Relaxed structures from a DFT study of interstitial O near the interface of amorphous HfO2 on amorphous Al2O3

They can include metastable forms and reference structures, such as a clean host or a free molecule. Learned potentials proposed many of the starting structures, and made any amorphous part.

A periodic cell (Al52Hf40O159), relaxed in r2SCAN:
251
Lattice="11 0 0 0 11 0 0 0 23.3476" pbc="T T T"
Al 3.317 7.166 0.025
O 0.765 4.519 0.15
Hf 0.056 6.558 0.253
Hf 1.207 9.513 0.331
Hf 4.708 2.292 0.439
O 2.432 0.178 0.517
O 9.679 3.08 0.509
O 3.765 5.457 0.534
O 7.112 7.259 0.624
Hf 8.181 1.84 0.803
Hf 4.525 9.993 0.977
Hf 8.064 8.944 1.093
O 1.743 7.618 1.178
O 10.039 8.217 1.152
O 4.431 7.829 1.332
O 8.601 10.977 1.466
O 7.49 4.977 1.588
O 1.003 1.946 1.669
Hf 5.375 5.821 1.846
O 6.316 9.825 1.82
O 4.417 1.138 2.002
O 5.075 3.754 1.953
O 10.199 5.635 2.012
Hf 0.085 3.771 2.151
O 0.86 9.895 2.329
O 7.068 1.761 2.605
O 3.418 9.928 2.641
Hf 2.354 0.729 2.744
O 1.655 4.418 3.047
Hf 2.905 7.987 3.077
Hf 10.664 8.37 3.137
O 8.453 9.041 3.172
Hf 8.45 5.262 3.333
O 3.916 6.27 3.32
Hf 7.391 10.897 3.381
O 9.555 3.474 3.526
O 6.608 6.461 3.49
Hf 5.308 2.624 3.656
O 1.171 7.214 3.719
O 3.5 1.819 4.13
O 9.435 6.966 4.167
O 7.098 3.959 4.334
O 1.264 0.873 4.423
O 8.983 0.56 4.475
O 4.527 4.214 4.612
Hf 2.632 5.136 4.607
Hf 7.482 7.924 4.734
O 6.383 9.746 4.747
Hf 8.404 2.506 5.046
O 3.243 8.519 4.956
O 10.77 9.173 4.971
O 6.473 1.538 5.133
Hf 10.784 0.119 5.473
O 1.919 3.5 5.565
Hf 5.736 5.541 5.634
O 7.77 6.031 5.731
O 5.782 7.572 5.873
O 1.357 6.033 6.037
Hf 10.582 7.173 6.049
Hf 4.662 9.269 6.032
O 4.198 0.25 6.081
Hf 2.655 1.625 6.09
O 10.081 5.069 6.093
O 10.301 2.084 6.177
O 8.6 8.575 6.23
O 3.834 5.857 6.46
O 1.446 0.026 6.797
O 8.112 3.168 6.901
O 4.36 2.8 6.994
Hf 0.651 4.121 7.01
Hf 5.673 1.226 7.185
O 0.971 8.213 7.264
O 9.924 10.609 7.405
O 7.752 0.813 7.49
O 6.294 4.99 7.506
Hf 8.452 5.1 7.459
Hf 2.581 6.944 7.649
Hf 7.94 9.821 7.565
O 5.902 10.105 7.692
O 1.619 2.419 7.831
O 9.685 6.901 7.845
O 3.72 8.691 7.848
Hf 9.445 1.791 8.079
Hf 0.685 9.936 8.329
O 10.085 3.802 8.407
O 1.5 5.343 8.398
Hf 4.904 4.019 8.62
O 3.913 0.784 8.678
O 6.03 2.341 8.918
O 4.138 5.88 9.29
O 8.348 9.157 9.345
O 0.003 0.817 9.359
Hf 4.3 9.92 9.432
O 8.381 5.478 9.491
Hf 2.225 1.638 9.608
O 3.187 3.497 9.671
O 2.144 10.357 9.73
Hf 9.473 7.341 9.818
O 0.068 8.669 9.833
O 2.281 7.3 9.935
O 8.861 2.187 9.977
O 5.771 8.438 10.048
Hf 2.204 5.206 10.277
O 5.893 10.911 10.445
Hf 9.556 4.073 10.511
O 0.76 3.831 10.566
O 5.605 3.957 10.767
Hf 5.61 1.865 10.863
Hf 4.483 7.138 10.863
O 10.47 6.051 11.019
Hf 7.281 9.575 11.086
O 3.724 1.484 11.248
Hf 10.181 0.867 11.279
Hf 1.514 8.897 11.336
O 3.619 8.975 11.254
O 8.044 7.531 11.38
O 1.28 1.485 11.574
O 9.167 8.471 11.709
O 8.226 0.305 11.756
O 8.205 4.428 12.04
O 3.162 5.927 12.018
O 10.141 2.712 12.111
Al 6.463 4.697 12.07
O 6.01 6.429 12.084
O 10.999 10.149 12.063
Al 0.84 3.213 12.23
Al 2.724 1.232 12.726
O 6.446 2.104 12.7
Al 10.685 6.317 12.77
O 1.087 7.465 12.82
O 6.85 9.016 13.014
O 0.565 4.798 13.13
Al 7.327 7.223 13.079
O 2.111 10.474 13.213
Al 8.109 1.329 13.315
O 2.214 2.942 13.358
O 8.982 6.343 13.572
Al 2.688 6.61 13.624
O 4.224 0.658 13.661
O 9.811 0.726 13.673
O 6.558 4.59 13.873
Al 0.323 10.668 13.86
Al 8.348 4.528 13.973
O 3.492 8.194 14.014
Al 5.609 1.552 14.195
O 8.613 2.797 14.296
Al 3.548 10.024 14.259
O 6.999 0.459 14.501
O 4.325 5.858 14.512
Al 1.489 4.099 14.685
Al 6.813 9.698 14.665
O 6.677 7.26 14.809
O 0.854 1.198 14.882
Al 10.207 2.104 14.912
Al 4.828 7.527 15.049
Al 5.356 4.612 15.147
O 1.905 5.849 15.081
O 10.803 9.625 15.198
O 5.152 9.491 15.287
O 5.211 2.8 15.402
O 10.813 3.79 15.367
O 8.198 9.153 15.62
O 8.406 5.187 15.803
O 3.047 10.804 15.784
Al 8.19 7.277 15.898
Al 2.177 1.345 16.039
O 2.387 3.202 15.988
O 9.966 7.063 16.204
O 9.632 1.194 16.317
Al 9.304 10.396 16.343
Al 10.233 5.171 16.443
Al 0.042 8.442 16.493
O 4.26 7.348 16.716
Al 2.264 6.258 16.818
O 5.834 4.889 16.892
Al 4.328 10.3 17
Al 5.496 2.393 17.17
O 1.606 7.92 17.153
O 5.291 0.719 17.333
Al 7.62 4.655 17.34
O 7.239 2.842 17.371
O 0.713 5.5 17.363
O 7.348 7.157 17.497
Al 8.506 1.643 17.564
O 10.333 9.682 17.626
O 8 10.966 17.601
O 2.477 1.55 17.748
Al 2.523 3.389 17.782
Al 5.601 7.615 17.821
O 9.575 4.373 17.944
O 3.181 5.171 17.906
O 5.516 9.333 18.022
O 2.952 10.069 18.206
O 4.4 3.161 18.423
Al 4.891 4.977 18.466
Al 2.109 8.654 18.685
Al 6.859 10.25 18.694
O 1.157 3.541 18.954
Al 0.148 5.047 19.038
O 9.136 2.042 19.133
O 7.609 5.122 19.081
O 5.312 6.581 19.186
Al 10.685 10.37 19.228
Al 2.682 0.507 19.251
Al 8.005 6.97 19.275
O 9.727 6.877 19.511
O 7.645 8.862 19.506
O 0.849 0.629 19.55
Al 8.814 3.833 19.587
O 0.674 8.986 19.674
O 3.057 7.922 19.946
O 1.115 6.254 19.973
O 6.703 0.431 20.088
Al 0.992 2.3 20.199
O 2.745 1.99 20.294
O 5.352 4.437 20.279
Al 3.972 3.21 20.395
O 9.446 10.771 20.391
Al 8.267 1.274 20.531
O 10.258 4.23 20.55
Al 0.003 7.558 20.463
O 3.784 10.648 20.539
Al 2.691 6.315 20.784
O 7.832 3.036 20.856
Al 5.726 6.095 20.99
O 7.269 6.984 21.009
O 2.983 4.538 21.124
Al 3.984 8.893 21.142
Al 7.252 8.724 21.216
Al 5.288 0.314 21.257
O 5.07 2.245 21.423
O 5.667 9.38 21.542
Al 6.386 3.495 21.645
O 4.329 6.974 21.721
O 0.486 2.423 21.911
Al 9.548 10.626 22.139
O 0.074 8.099 22.173
O 8.485 1.014 22.307
Al 10.383 3.88 22.355
O 6.397 5.103 22.417
O 1.947 6.362 22.434
O 8.39 9.311 22.443
O 9.451 5.551 22.724
O 3.127 8.973 22.782
Al 2.517 4.575 22.904
O 0.087 10.962 22.88
O 5.192 0.397 23.038
O 2.842 2.812 23.232
Al 1.363 1.567 23.276
O 6.634 2.732 23.298
Al 7.784 5.737 23.331

A periodic cell (Al52Hf40O159, charge -1, net moment 1 μB), relaxed in r2SCAN:
251
Lattice="11 0 0 0 11 0 0 0 23.3476" pbc="T T T"
Al 3.305 7.166 -0.002
O 0.759 4.523 0.145
Hf 0.043 6.558 0.255
Hf 1.192 9.505 0.318
Hf 4.697 2.314 0.448
O 2.419 0.173 0.515
O 9.675 3.082 0.5
O 3.755 5.457 0.507
O 7.111 7.256 0.633
Hf 8.167 1.853 0.809
Hf 4.501 10.001 0.953
O 1.749 7.609 1.131
O 10.028 8.222 1.144
Hf 8.046 8.95 1.081
O 4.416 7.836 1.305
O 8.595 10.991 1.462
O 7.472 4.959 1.578
O 0.991 1.946 1.668
Hf 5.34 5.834 1.849
O 6.303 9.846 1.767
O 4.391 1.162 2.006
O 5.052 3.772 1.96
O 10.172 5.633 2.002
Hf 0.06 3.772 2.153
O 0.871 9.853 2.326
O 7.027 1.77 2.586
O 3.425 9.941 2.633
Hf 2.338 0.734 2.754
O 1.628 4.418 3.04
Hf 2.856 8.003 3.036
Hf 10.625 8.364 3.143
O 8.408 9.042 3.157
Hf 8.403 5.252 3.325
O 3.866 6.286 3.293
Hf 7.354 10.908 3.365
O 9.527 3.469 3.519
O 6.576 6.457 3.469
O 1.131 7.19 3.641
Hf 5.27 2.643 3.669
O 3.447 1.861 4.118
O 9.369 6.958 4.16
O 7.072 3.96 4.333
O 1.23 0.861 4.424
O 8.94 0.57 4.465
O 4.483 4.243 4.612
Hf 2.571 5.178 4.609
O 6.284 9.736 4.647
Hf 7.402 7.934 4.717
O 3.123 8.534 4.92
O 10.706 9.173 4.957
O 6.44 1.536 5.12
Hf 8.367 2.51 5.057
Hf 10.735 0.117 5.478
O 1.875 3.522 5.561
Hf 5.649 5.559 5.682
O 7.689 6.058 5.769
O 5.692 7.591 5.819
O 4.142 0.275 6.012
O 1.22 6.068 5.997
Hf 4.574 9.292 5.958
Hf 2.611 1.642 6.101
O 9.982 5.05 6.118
Hf 10.397 7.164 6.067
O 10.242 2.084 6.188
O 8.509 8.609 6.215
O 3.733 5.931 6.412
O 1.376 0.022 6.808
O 8.037 3.147 6.919
O 4.327 2.817 7.021
Hf 0.596 4.107 7.007
Hf 5.602 1.232 7.191
O 0.776 8.227 7.263
O 9.842 10.625 7.385
O 7.671 0.799 7.547
O 6.214 5.007 7.541
Hf 8.362 5.08 7.494
Hf 2.401 7 7.577
Hf 7.858 9.81 7.624
O 5.825 10.082 7.589
O 3.605 8.695 7.744
O 1.576 2.404 7.824
O 9.503 6.895 7.844
Hf 9.371 1.779 8.102
O 1.604 5.246 8.315
Hf 0.581 9.957 8.344
O 10.048 3.787 8.416
O 3.852 0.721 8.581
Hf 4.899 4.027 8.755
O 5.984 2.316 8.944
Hf 4.279 9.828 9.337
O 10.924 0.802 9.359
O 8.317 9.235 9.406
O 8.339 5.425 9.54
O 4.205 5.877 9.506
Hf 2.27 1.623 9.568
O 3.174 3.483 9.687
O 1.988 7.285 9.743
O 2.079 10.325 9.7
Hf 9.358 7.324 9.845
O 5.759 8.357 9.803
O 10.886 8.729 9.894
O 8.816 2.199 10.005
Hf 2.259 5.309 10.255
O 5.884 10.868 10.283
Hf 9.601 4.06 10.526
O 0.785 3.909 10.562
O 5.671 3.886 10.835
Hf 5.731 1.774 10.886
O 10.446 6.085 11.026
Hf 4.763 7.182 11.06
O 3.546 8.867 11.083
O 3.814 1.443 11.192
Hf 7.167 9.538 11.185
Hf 10.169 0.828 11.29
Hf 1.462 8.835 11.25
O 8.233 7.74 11.404
O 1.346 1.47 11.506
O 8.191 0.304 11.758
O 3.178 6.07 11.991
O 10.222 2.671 12.094
O 8.304 4.372 12.109
Al 6.566 4.61 12.133
O 6.258 6.355 12.145
O 0.007 10.12 12.087
Al 0.921 3.187 12.173
O 5.51 8.939 12.345
Al 2.795 1.205 12.666
O 6.51 2.088 12.753
Al 10.749 6.251 12.763
O 1.076 7.463 12.819
Al 7.603 7.264 13.037
O 0.659 4.766 13.106
O 7.54 9.094 13.222
O 2.169 10.484 13.203
O 2.272 2.9 13.33
Al 8.14 1.289 13.364
O 4.293 0.662 13.62
O 9.113 6.299 13.598
Al 2.677 6.652 13.618
O 9.847 0.7 13.682
O 6.62 4.5 13.935
Al 0.376 10.646 13.86
Al 8.412 4.492 14.024
O 3.462 8.19 14.084
Al 5.654 1.54 14.223
Al 3.642 10.015 14.208
O 8.676 2.761 14.329
O 4.393 5.836 14.472
O 7.037 0.458 14.587
Al 1.541 4.085 14.653
O 6.767 7.28 14.786
Al 6.924 9.68 14.757
O 0.897 1.182 14.886
Al 10.267 2.086 14.915
Al 4.891 7.511 14.999
O 1.955 5.837 15.067
Al 5.387 4.583 15.163
O 10.836 9.625 15.214
O 5.223 9.467 15.268
O 10.86 3.793 15.351
O 5.235 2.75 15.466
O 3.164 10.841 15.749
O 8.457 5.17 15.826
O 8.231 9.156 15.824
Al 8.22 7.291 15.938
Al 2.243 1.348 16.005
O 2.434 3.2 15.965
O 9.997 7.058 16.229
O 9.714 1.211 16.355
Al 10.283 5.171 16.441
Al 9.358 10.419 16.417
Al 0.073 8.439 16.499
O 4.283 7.298 16.673
Al 2.339 6.266 16.796
O 5.864 4.884 16.904
Al 4.363 10.288 16.994
Al 5.561 2.35 17.22
O 1.637 7.912 17.153
O 0.778 5.488 17.342
O 7.29 2.86 17.41
Al 7.644 4.693 17.362
O 5.4 0.658 17.466
O 7.356 7.103 17.508
Al 8.59 1.692 17.592
O 8.071 0.025 17.664
O 2.538 1.547 17.721
O 10.404 9.682 17.656
Al 2.56 3.384 17.758
Al 5.606 7.579 17.795
O 3.217 5.151 17.902
O 9.635 4.403 17.971
O 5.52 9.291 17.986
O 2.964 10.072 18.177
O 4.44 3.14 18.429
Al 4.92 4.958 18.47
Al 6.802 10.33 18.637
Al 2.125 8.661 18.678
O 1.195 3.52 18.937
Al 0.208 5.024 19.011
O 7.646 5.14 19.108
Al 2.705 0.51 19.23
O 9.199 2.08 19.172
O 5.316 6.571 19.177
Al 8.003 7.016 19.284
Al 10.713 10.37 19.257
O 0.875 0.637 19.53
O 9.712 6.975 19.533
O 7.598 8.915 19.47
Al 8.852 3.868 19.613
O 0.723 9.005 19.712
O 1.125 6.271 19.937
O 3.087 7.921 19.922
O 6.711 0.455 20.102
Al 1.01 2.296 20.197
O 2.763 1.985 20.288
O 5.364 4.441 20.275
Al 3.985 3.21 20.388
O 9.469 10.786 20.407
Al 8.284 1.289 20.533
Al 0.02 7.572 20.469
O 3.804 10.652 20.51
O 10.307 4.264 20.555
Al 2.701 6.317 20.759
O 7.86 3.058 20.871
Al 5.736 6.108 20.98
O 7.254 7.032 20.998
O 2.985 4.537 21.102
Al 3.991 8.9 21.128
Al 7.244 8.775 21.183
Al 5.29 0.333 21.259
O 5.081 2.257 21.416
Al 6.397 3.504 21.642
O 5.659 9.403 21.566
O 4.33 6.978 21.709
O 0.488 2.42 21.903
O 0.078 8.108 22.18
Al 9.537 10.64 22.155
O 8.473 1.025 22.311
Al 10.388 3.885 22.353
O 6.411 5.118 22.397
O 1.939 6.355 22.399
O 8.381 9.323 22.432
O 9.442 5.554 22.717
O 3.112 8.979 22.752
Al 2.505 4.577 22.882
O 0.076 10.973 22.892
O 5.161 0.425 23.034
O 2.831 2.815 23.219
Al 1.354 1.563 23.279
O 6.624 2.747 23.296
Al 7.78 5.738 23.339

A periodic cell (Al52Hf40O159), relaxed in r2SCAN:
251
Lattice="11 0 0 0 11 0 0 0 23.3476" pbc="T T T"
Al 3.315 7.159 0.009
O 0.765 4.512 0.148
Hf 0.055 6.548 0.25
Hf 1.2 9.496 0.331
Hf 4.702 2.292 0.444
O 2.426 0.164 0.529
O 9.68 3.074 0.506
O 3.76 5.449 0.522
O 7.133 7.258 0.613
Hf 8.174 1.845 0.813
Hf 4.516 9.989 0.967
O 1.757 7.601 1.147
Hf 8.071 8.94 1.088
O 10.057 8.223 1.15
O 4.429 7.825 1.317
O 8.603 10.985 1.473
O 7.479 4.963 1.575
O 0.995 1.935 1.673
Hf 5.35 5.815 1.85
O 6.32 9.828 1.781
O 4.407 1.146 2.01
O 5.061 3.757 1.957
O 10.184 5.632 2.006
Hf 0.073 3.764 2.152
O 0.889 9.846 2.343
O 7.052 1.766 2.612
O 3.442 9.932 2.651
Hf 2.343 0.718 2.754
O 1.643 4.409 3.04
Hf 2.88 7.993 3.049
Hf 10.653 8.335 3.15
O 8.433 9.031 3.164
Hf 8.424 5.252 3.316
O 3.893 6.279 3.314
Hf 7.374 10.894 3.36
O 9.537 3.469 3.525
O 6.596 6.455 3.474
Hf 5.27 2.634 3.667
O 1.162 7.165 3.664
O 3.45 1.847 4.12
O 9.394 6.95 4.173
O 7.081 3.971 4.338
O 1.233 0.856 4.43
O 8.939 0.561 4.489
O 4.489 4.232 4.611
Hf 2.577 5.172 4.606
Hf 7.426 7.927 4.717
O 6.321 9.744 4.684
O 3.149 8.516 4.94
O 10.742 9.16 4.967
Hf 8.369 2.513 5.054
O 6.427 1.562 5.15
Hf 10.741 0.107 5.479
O 1.871 3.52 5.56
Hf 5.676 5.556 5.656
O 7.707 6.065 5.779
O 5.706 7.585 5.821
O 4.139 0.268 6.031
O 1.262 6.064 6.025
Hf 4.592 9.286 5.975
Hf 2.598 1.633 6.088
O 10.002 5.074 6.134
Hf 10.441 7.172 6.087
O 10.256 2.087 6.189
O 8.547 8.602 6.209
O 3.767 5.877 6.461
O 1.381 0.02 6.819
O 8.061 3.167 6.916
O 4.299 2.817 6.994
Hf 0.6 4.115 7.006
Hf 5.608 1.235 7.174
O 0.83 8.216 7.293
O 9.856 10.626 7.399
O 7.68 0.816 7.525
O 6.231 5.012 7.533
Hf 8.375 5.1 7.501
Hf 2.459 6.973 7.618
Hf 7.875 9.826 7.574
O 5.837 10.097 7.607
O 1.575 2.417 7.827
O 3.64 8.694 7.785
O 9.539 6.913 7.873
Hf 9.379 1.793 8.09
O 10.04 3.801 8.425
O 1.556 5.268 8.356
Hf 0.599 9.944 8.351
O 3.838 0.753 8.604
Hf 4.833 4.035 8.636
O 5.962 2.372 8.902
O 10.954 0.815 9.361
O 4.133 5.909 9.393
O 8.326 9.225 9.362
Hf 4.269 9.876 9.358
Hf 2.23 1.636 9.578
O 8.338 5.464 9.559
O 3.16 3.496 9.707
O 2.095 10.32 9.722
O 2.033 7.294 9.823
Hf 9.372 7.335 9.871
O 5.783 8.414 9.875
O 10.903 8.725 9.912
O 8.819 2.185 10.004
Hf 2.193 5.281 10.283
O 5.894 10.945 10.253
Hf 9.582 4.052 10.521
O 0.753 3.862 10.564
Hf 5.647 1.857 10.848
O 5.623 3.95 10.803
Hf 4.681 7.129 10.931
O 10.467 6.08 11.027
O 3.609 8.88 11.139
Hf 7.196 9.608 11.057
O 3.767 1.437 11.213
Hf 10.189 0.825 11.284
Hf 1.497 8.849 11.283
O 1.31 1.463 11.537
O 8.311 7.875 11.512
O 8.222 0.264 11.771
O 3.2 6.026 11.99
O 10.182 2.667 12.111
O 8.277 4.399 12.084
Al 6.541 4.66 12.084
O 6.226 6.419 12.06
O 10.994 10.115 12.098
Al 0.884 3.179 12.198
O 5.735 9.138 12.53
Al 2.763 1.21 12.693
O 6.488 2.083 12.698
Al 10.759 6.263 12.769
O 1.104 7.456 12.826
Al 7.561 7.218 13.018
O 0.646 4.767 13.101
O 7.09 9.14 13.194
O 2.152 10.469 13.189
Al 8.132 1.321 13.336
O 2.256 2.909 13.332
O 9.098 6.309 13.583
Al 2.723 6.637 13.623
O 4.248 0.681 13.668
O 9.815 0.692 13.703
O 6.603 4.554 13.883
Al 0.361 10.651 13.86
Al 8.395 4.504 14
O 3.504 8.203 14.051
Al 5.621 1.591 14.193
Al 3.596 10.025 14.235
O 8.652 2.78 14.315
O 4.384 5.868 14.462
O 7.015 0.529 14.581
Al 1.535 4.08 14.659
O 6.768 7.253 14.752
O 0.882 1.188 14.868
Al 10.244 2.091 14.914
Al 6.85 9.812 14.875
Al 4.896 7.527 15.015
Al 5.393 4.625 15.142
O 1.957 5.831 15.065
O 10.846 9.625 15.22
O 10.845 3.794 15.339
O 5.19 9.488 15.328
O 5.215 2.821 15.407
O 8.257 9.166 15.676
O 8.439 5.181 15.806
O 3.075 10.789 15.769
Al 8.216 7.272 15.909
Al 2.211 1.332 16.021
O 2.412 3.187 15.973
O 9.992 7.059 16.21
O 9.695 1.204 16.348
Al 10.266 5.162 16.434
Al 9.387 10.409 16.369
Al 0.076 8.429 16.505
O 4.316 7.328 16.684
Al 2.299 6.247 16.803
O 5.869 4.895 16.888
Al 4.337 10.294 17.004
Al 5.519 2.386 17.162
O 1.641 7.905 17.155
O 5.318 0.709 17.311
Al 7.649 4.646 17.338
O 0.747 5.488 17.346
O 7.263 2.837 17.361
O 7.368 7.164 17.496
Al 8.536 1.648 17.568
O 10.383 9.673 17.648
O 8.032 10.968 17.6
O 2.506 1.538 17.734
Al 2.55 3.377 17.767
Al 5.62 7.614 17.817
O 9.607 4.367 17.94
O 3.211 5.16 17.89
O 5.538 9.334 18.029
O 2.962 10.063 18.201
O 4.425 3.153 18.412
Al 4.919 4.973 18.456
Al 2.126 8.647 18.688
Al 6.886 10.252 18.698
O 1.185 3.53 18.941
Al 0.181 5.035 19.023
O 9.148 2.051 19.142
O 7.637 5.123 19.074
Al 2.699 0.505 19.246
O 5.33 6.578 19.18
Al 8.023 6.974 19.275
Al 10.713 10.366 19.252
O 0.87 0.631 19.55
O 9.743 6.885 19.506
O 7.669 8.866 19.509
Al 8.84 3.841 19.593
O 0.704 8.984 19.696
O 1.138 6.255 19.947
O 3.085 7.914 19.936
O 6.72 0.436 20.086
Al 1.013 2.302 20.199
O 2.765 1.989 20.284
O 5.372 4.434 20.266
Al 3.994 3.207 20.383
O 9.465 10.783 20.399
Al 8.28 1.283 20.538
O 10.292 4.232 20.544
Al 0.021 7.548 20.463
O 3.8 10.646 20.528
Al 2.709 6.308 20.772
O 7.86 3.05 20.873
Al 5.737 6.092 20.984
O 7.28 6.983 21.002
O 2.999 4.53 21.114
Al 3.997 8.893 21.136
Al 7.264 8.722 21.218
Al 5.298 0.317 21.253
O 5.089 2.243 21.409
O 5.679 9.382 21.54
Al 6.398 3.492 21.645
O 4.339 6.969 21.717
O 0.492 2.414 21.908
Al 9.549 10.634 22.147
O 0.076 8.086 22.171
O 8.479 1.014 22.314
Al 10.388 3.873 22.352
O 6.4 5.102 22.409
O 1.948 6.347 22.412
O 8.402 9.311 22.44
O 9.451 5.54 22.715
O 3.125 8.971 22.766
Al 2.515 4.566 22.891
O 0.087 10.96 22.891
O 5.173 0.401 23.032
O 2.837 2.802 23.225
Al 1.359 1.554 23.282
O 6.628 2.73 23.3
Al 7.785 5.731 23.326
